Simulation summary

RbYCdAs2 [Cmc21], (010) surface, 15.0 Å film | PBE0@PBE | computed band gap 1.62 eV
Pd2Ni5 [C2/m], (100) surface, 8.0 Å film | PBEsol | work function 4.75 eV
tetragonal Ta₂Se [P4/nmm], neutral tantalum vacancy (8-fold site), 24-atom supercell, Ta-rich conditions | PET-OMat-S (machine-learned potential) (remark: doubtful: it includes the strain energy of another functional's geometry) | formation energy 0.99 eV
tetragonal Ga₃As₂Bi (100) [I4̄m2], d_slab = 4.2 Å | PBE | surface energy 0.34 J/m2